DFT results

Compound; Case; Theory; Remark; Result
AlMe3 adsorbed on GaN(10-10), with one F on each top Ga and one H on each top N; molecular adsorption, coverage 1.01 nm⁻²; ωB97M-V//r²SCAN+rVV10; "not checked against measurements; counts from the monomer, though the vapour can be largely dimers; at best metastable, as a reacted form is lower in r2SCAN+rVV10"; adsorption energy, defined as E(adsorbate/surface) − E(surface) − E(free adsorbate) -1.14 eV
iPrOH adsorbed on fluorinated monoclinic HfO2(-111), with 18.3 F per nm²; molecular adsorption, coverage 0.76 nm⁻²; rev-vdW-DF2//r²SCAN+rVV10; "not checked against measurements; the surface is metastable, as it has a lower form; a bond of the surface opens"; adsorption energy, defined as E(adsorbate/surface) − E(surface) − E(free adsorbate) -1.30 eV
OH/Cl/Si₀.₅Ge₀.₅(100)-(2×1) with 1 ML Cl, i.e. one Cl per surface dimer atom; molecular adsorption, coverage 0.82 nm⁻²; rev-vdW-DF2//r²SCAN+rVV10; "not checked against measurements; one random arrangement of the alloy; a bond of the surface opens"; adsorption energy, defined as E(adsorbate/surface) − E(surface) − E(free adsorbate) -3.17 eV
NH3 adsorbed on bare Ge(111), with adatoms and rest atoms (2×2); coverage 0.60 per nm², intact; HSE06-D3//r²SCAN+rVV10; "the same calculation in r2SCAN+rVV10 missed its lab check; a bond of the surface opens"; adsorption energy, defined as E(adsorbate/surface) − E(surface) − E(free adsorbate) -0.71 eV
atomic O adsorbed on β-Si3N4(0001) with 6.0 F and 6.0 NH per nm²; 0.67/nm² coverage; rev-vdW-DF2//r²SCAN+rVV10; "not checked against measurements; a bond of the surface opens"; "adsorption energy, defined as E(adsorbate/surface) − E(surface) − E(free adsorbate) -2.75 eV; adsorption energy referenced to half a gas-phase O₂ molecule 0.34 eV"
CO adsorbed on Al/Ni-terminated NiAl(110) precovered with 4.3 CO per nm²; surface cell area 0.94 nm²; rev-vdW-DF2; this method missed its lab check on clean surfaces; "energy of adsorption (negative = exothermic) -1.24 eV; adsorption energy difference from the bare surface (positive if weaker) 0.04 eV"
SiHCl₃ on amorphous Al₂O₃ with 7.2 OH/nm²; molecular adsorption, coverage 0.90 nm⁻²; RPBE-D3//r²SCAN+rVV10; "not checked against measurements; one small patch, and a learned potential made the glass; the surface is metastable, as it has a lower form; at best metastable, as a reacted form is lower in r2SCAN+rVV10; a bond of the surface opens"; adsorption energy, defined as E(adsorbate/surface) − E(surface) − E(free adsorbate) -0.82 eV
iPrOH adsorbed on fluorinated rutile TiO2(110), with 5.2 terminal F and 5.2 bridging F per nm²; molecular adsorption, coverage 0.87 nm⁻²; ωB97M-V//r²SCAN+rVV10; "not checked against measurements; depends on the slab's thickness; the surface is metastable, as it has a lower form"; adsorption energy, defined as E(adsorbate/surface) − E(surface) − E(free adsorbate) -0.67 eV
Si(nPr)(OMe)3 adsorbed on bare β-Mo2N(001); molecular adsorption, coverage 0.69 nm⁻²; r²SCAN+rVV10; "this method missed its lab check; the surface is metastable, as it has a lower form"; adsorption energy, defined as E(adsorbate/surface) − E(surface) − E(free adsorbate) -2.51 eV
acetylacetone (enol) adsorbed on fluorinated bixbyite In2O3(111), with 3.4 bridging F per nm²; molecular adsorption, coverage 0.56 nm⁻²; rev-vdW-DF2//r²SCAN+rVV10; "not checked against measurements; at best metastable, as a reacted form is lower in r2SCAN+rVV10; a bond of the surface opens"; adsorption energy, defined as E(adsorbate/surface) − E(surface) − E(free adsorbate) -1.41 eV
H adatom on Br-terminated Si(100)-(2×1) (one Br per dimer atom); 0.85/nm² coverage; HSE06-D3//r²SCAN+rVV10; "not checked against measurements; a bond of the surface opens"; "adsorption energy, defined as E(adsorbate/surface) − E(surface) − E(free adsorbate) -1.19 eV; adsorption energy referenced to half a gas-phase H₂ molecule 1.08 eV"
CoCp(CO)2 adsorbed on bare AlN(10-10); coverage 1.08 per nm², intact; HSE06-D3//r²SCAN+rVV10; not checked against measurements; adsorption energy, defined as E(adsorbate/surface) − E(surface) − E(free adsorbate) -3.67 eV
HCl adsorbed on Si-terminated CoSi2(111) precovered with 2.0 Co(Cp) per nm²; surface cell area 1.49 nm²; optB88-vdW//rev-vdW-DF2; the same calculation in rev-vdW-DF2 missed its lab check on clean surfaces; energy of adsorption (negative = exothermic) -0.65 eV
COF₂ adsorbed on hydroxylated α-cristobalite SiO₂(101) with 4.9 single Si–OH groups per nm²; molecular adsorption, coverage 0.61 nm⁻²; r²SCAN+rVV10; "this method missed its lab check; at best metastable, as a reacted form is lower in r2SCAN+rVV10"; adsorption energy, defined as E(adsorbate/surface) − E(surface) − E(free adsorbate) -0.47 eV
CoCp2 adsorbed on hydroxylated rutile SnO2(110), with 4.7 terminal OH and 4.7 bridging OH per nm²; molecular adsorption, coverage 0.78 nm⁻²; rev-vdW-DF2//r²SCAN+rVV10; "not checked against measurements; a self-trapped state could be lower; the gap nearly closes, so it's sensitive to the cell and method; depends on the slab's thickness"; adsorption energy, defined as E(adsorbate/surface) − E(surface) − E(free adsorbate) -1.57 eV
SiO adsorbate on the aluminum-terminated (001) face of θ-CuAl₂; -; RPBE//rev-vdW-DF2; the same calculation in rev-vdW-DF2 missed its lab check; "energy of adsorption (negative = exothermic) -2.17 eV; formation energy relative to H₂O(g), SiH₄(g) and H₂(g) -0.82 eV"
ZnEt2 adsorbed on 4H-SiC(0001), with one OH on each top Si atom; molecular adsorption, coverage 0.56 nm⁻²; rev-vdW-DF2//r²SCAN+rVV10; "not checked against measurements; an idealized termination"; adsorption energy, defined as E(adsorbate/surface) − E(surface) − E(free adsorbate) -0.41 eV
AlH₂Br adspecies on the Al termination of Al₃Ti(110); -; optB88-vdW//rev-vdW-DF2; the same calculation in rev-vdW-DF2 missed its lab check; "energy of adsorption (negative = exothermic) -1.90 eV; energy of formation from Al(s), HBr(g) and H₂(g) -2.28 eV"
MeCHO adsorbed on bare Cu2O(111); coverage 0.81 per nm², intact; rev-vdW-DF2//r²SCAN+rVV10; "distant slab atoms move, so it may depend on the cell's size; the surface is metastable, as it has a lower form"; adsorption energy, defined as E(adsorbate/surface) − E(surface) − E(free adsorbate) -1.08 eV
AlBr₃ adspecies on the Al termination of Al₃Ta(110); -; rev-vdW-DF2; this method missed its lab check; "energy of adsorption (negative = exothermic) -2.43 eV; energy of formation from Al(s), HBr(g) and H₂(g) -5.43 eV"
NiCl₂ adsorbed on the Ni/Si-terminated NiSi(111) surface; -; optB88-vdW//rev-vdW-DF2; the same calculation in rev-vdW-DF2 missed its lab check; "energy of adsorption (negative = exothermic) -4.03 eV; energy of formation from Ni(s), HCl(g) and H₂(g) -2.76 eV"
GaEt3 adsorbed on bare bixbyite Y2O3(111); molecular adsorption, coverage 0.52 nm⁻²; RPBE-D3//r²SCAN+rVV10; not checked against measurements; adsorption energy, defined as E(adsorbate/surface) − E(surface) − E(free adsorbate) -2.01 eV
BH₂F on W(110); -; RPBE//rev-vdW-DF2; the same calculation in rev-vdW-DF2 missed its lab check; "energy of adsorption (negative = exothermic) -1.71 eV; formation energy relative to BH₃(g), HF(g) and H₂(g) -3.02 eV"
C2H4 adsorbed on Al-terminated RuAl(100); -; RPBE//rev-vdW-DF2; the same calculation in rev-vdW-DF2 missed its lab check; "energy of adsorption (negative = exothermic) -0.50 eV; formation energy w.r.t. CH₄(g) + H₂(g) 1.93 eV"
WCl₅ on amorphous InGaZnO₄ with 6.9 OH/nm²; molecular adsorption, coverage 0.86 nm⁻²; r²SCAN+rVV10; "not checked against measurements; one small patch, and a learned potential made the glass; the surface is metastable, as it has a lower form; a bond of the surface opens"; adsorption energy, defined as E(adsorbate/surface) − E(surface) − E(free adsorbate) -3.32 eV
CO on NH-terminated θ-TaN(0001), a complete NH layer occupying the next N sites; molecular adsorption, coverage 1.12 nm⁻²; r²SCAN+rVV10; "not checked against measurements; an idealized termination; a bond of the surface opens"; adsorption energy, defined as E(adsorbate/surface) − E(surface) − E(free adsorbate) -0.97 eV
SiH2I2 adsorbed on fluorinated monoclinic ZrO2(-111), with 18.0 F per nm²; coverage 0.75 per nm², intact; rev-vdW-DF2//r²SCAN+rVV10; "not checked against measurements; the surface is metastable, as it has a lower form"; adsorption energy, defined as E(adsorbate/surface) − E(surface) − E(free adsorbate) -0.42 eV
N₂O on the hydroxylated (0001) surface of hexagonal La₂O₃ carrying 10.0 OH groups per nm²; molecular adsorption, coverage 0.83 nm⁻²; HSE06-D3//r²SCAN+rVV10; "not checked against measurements; one of several forms of this termination; the surface is metastable, as it has a lower form"; adsorption energy, defined as E(adsorbate/surface) − E(surface) − E(free adsorbate) -0.32 eV
C2H6 adsorbed on Al/Co-terminated CoAl(110); -; rev-vdW-DF2; this method missed its lab check; "energy of adsorption (negative = exothermic) -0.22 eV; formation energy w.r.t. CH₄(g) + H₂(g) 0.49 eV"
Si(CH3)3(N(C(CH3)(NCH3))(CH3)) adsorbed on Cu(111); -; rev-vdW-DF2; this method missed its lab check; "energy of adsorption (negative = exothermic) -0.97 eV; formation energy (gas-phase reference states: CH₄, NH₃, SiH₄, H₂) 3.97 eV"
Ni-terminated δ-Ni₂Si(100) (axes b < a < c) with adsorbed cyclo[CH(SiI₃)CHCHCHCH]; -; r²SCAN+rVV10//rev-vdW-DF2; the same calculation in rev-vdW-DF2 missed its lab check; "energy of adsorption (negative = exothermic) -2.97 eV; formation energy (gas-phase reference states: HI, SiH₄, CH₄, H₂) 1.53 eV"
CH₃CH(CH₃)OH on Ru(0001) in the presence of preadsorbed EtCp (1.9 ligands/nm²); surface cell area 1.59 nm²; r²SCAN+rVV10//rev-vdW-DF2; the same calculation in rev-vdW-DF2 missed its lab check on clean surfaces; energy of adsorption (negative = exothermic) -0.92 eV